[r2SCAN] FeGe2NiYb [I-4m2, #119]: electrons per atom (filled shells, Yb 5d) = 2.0, band centre from the Fermi level (filled shells, Yb 5d) = -4.10 eV, electrons per atom (filled shells, Yb 4f) = 13.7, band centre from the Fermi level (filled shells, Yb 4f) = -0.32 eV, electrons per atom (filled shells, Fe 3d) = 6.7, band centre from the Fermi level (filled shells, Fe 3d) = -2.61 eV
[r2SCAN] germanium oxide [C2, #5]: electrons per atom (filled shells, Ge 4s) = 0.5, band centre from the valence band top (filled shells, Ge 4s) = -7.13 eV, electrons per atom (filled shells, Ge 4p) = 0.9, band centre from the valence band top (filled shells, Ge 4p) = -3.63 eV, electrons per atom (filled shells, O 2p) = 5.0, band centre from the valence band top (filled shells, O 2p) = -1.82 eV
[r2SCAN] Ti6GeTe2 [P-62m]: electrons per atom (filled shells, Te 5s) = 1.6, band centre from the Fermi level (filled shells, Te 5s) = -13.34 eV, electrons per atom (filled shells, Te 5p) = 4.4, band centre from the Fermi level (filled shells, Te 5p) = -5.24 eV
[r2SCAN+rVV10] AgLa2Sb4 [P-4m2, #115]: electrons per atom (filled shells, Sb 5s) = 1.6, band centre from the Fermi level (filled shells, Sb 5s) = -8.92 eV, electrons per atom (filled shells, Sb 5p) = 3.5, band centre from the Fermi level (filled shells, Sb 5p) = -2.13 eV
[r2SCAN] yttrium oxyselenide [P63/mmc, #194]: electrons per atom (filled shells, Y 4d) = 1.4, band centre from the valence band top (filled shells, Y 4d) = -3.49 eV, electrons per atom (filled shells, O 2p) = 4.9, band centre from the valence band top (filled shells, O 2p) = -3.47 eV, electrons per atom (filled shells, Se 4p) = 4.8, band centre from the valence band top (filled shells, Se 4p) = -1.86 eV
[r2SCAN+rVV10] CsBa2SnS4Cl [I4/mcm]: electrons per atom (filled shells, Sn 5p) = 2.0, electrons per atom (filled shells, S 3p) = 5.1, band centre from the valence band top (filled shells, S 3p) = -1.26 eV, electrons per atom (filled shells, Cl 3p) = 5.8, band centre from the valence band top (filled shells, Cl 3p) = -2.40 eV
[r2SCAN] As3Au2La2 [C2/m, #12]: electrons per atom (filled shells, La 5d) = 2.0, electrons per atom (filled shells, La 4f) = 0.2, band centre from the Fermi level (filled shells, La 4f) = -2.06 eV, electrons per atom (filled shells, Au 5d) = 9.6, band centre from the Fermi level (filled shells, Au 5d) = -4.83 eV, electrons per atom (filled shells, As 4s) = 1.6
[r2SCAN] Ca3Hg2 [P4/mbm]: electrons per atom (filled shells, Hg 5d) = 10, band centre from the Fermi level (filled shells, Hg 5d) = -7.69 eV
[r2SCAN] As4CrLa2Rh3 [P-4m2, #115]: electrons per atom (filled shells, La 5d) = 2.2, band centre from the Fermi level (filled shells, La 5d) = -2.79 eV, electrons per atom (filled shells, La 4f) = 0.2, band centre from the Fermi level (filled shells, La 4f) = -1.84 eV, electrons per atom (filled shells, Cr 3d) = 4.9, band centre from the Fermi level (filled shells, Cr 3d) = -2.26 eV
[r2SCAN+U+rVV10] vanadium tribromide [P-1, #2]: electrons per atom (filled shells, V 3d) = 3.5, band centre from the valence band top (filled shells, V 3d) = -1.89 eV, electrons per atom (filled shells, Br 4p) = 5.4, band centre from the valence band top (filled shells, Br 4p) = -2.44 eV
[r2SCAN] Pd3SbTi2 [C2/m, #12]: electrons per atom (filled shells, Ti 3d) = 2.8, band centre from the Fermi level (filled shells, Ti 3d) = -2.03 eV, electrons per atom (filled shells, Pd 4d) = 9.3, band centre from the Fermi level (filled shells, Pd 4d) = -3.74 eV, electrons per atom (filled shells, Sb 5s) = 1.5, band centre from the Fermi level (filled shells, Sb 5s) = -10.59 eV
[r2SCAN] In3NbZr4 [I4/mcm, #140]: electrons per atom (filled shells, Zr 4d) = 3.0, band centre from the Fermi level (filled shells, Zr 4d) = -1.43 eV, electrons per atom (filled shells, Nb 4d) = 4.2, band centre from the Fermi level (filled shells, Nb 4d) = -1.57 eV, electrons per atom (filled shells, In 5s) = 1.1, band centre from the Fermi level (filled shells, In 5s) = -6.04 eV
[r2SCAN] Al3Ba5Ga2Ge [P-6m2, #187]: electrons per atom (filled shells, Al 3p) = 2.5, band centre from the Fermi level (filled shells, Al 3p) = -2.55 eV, electrons per atom (filled shells, Ge 4s) = 1.7, band centre from the Fermi level (filled shells, Ge 4s) = -6.96 eV, electrons per atom (filled shells, Ge 4p) = 4.2, band centre from the Fermi level (filled shells, Ge 4p) = -0.76 eV
[r2SCAN] DyMn2 [Cmcm]: electrons per atom (filled shells, Dy 5d) = 2.5, band centre from the Fermi level (filled shells, Dy 5d) = -1.64 eV, electrons per atom (filled shells, Mn 3d) = 5.5, band centre from the Fermi level (filled shells, Mn 3d) = -3.06 eV
[r2SCAN+rVV10] BrGeI2Tl [I4cm, #108]: electrons per atom (filled shells, I 5p) = 5.2, band centre from the valence band top (filled shells, I 5p) = -2.79 eV, electrons per atom (filled shells, Br 4p) = 5.3, band centre from the valence band top (filled shells, Br 4p) = -3.34 eV
[r2SCAN] Li3Al(BO3)2 [P-1]: electrons per atom (filled shells, Al 3p) = 0.7, band centre from the valence band top (filled shells, Al 3p) = -4.33 eV, electrons per atom (filled shells, B 2p) = 1.1, band centre from the valence band top (filled shells, B 2p) = -4.38 eV, electrons per atom (filled shells, O 2p) = 5.1, band centre from the valence band top (filled shells, O 2p) = -2.74 eV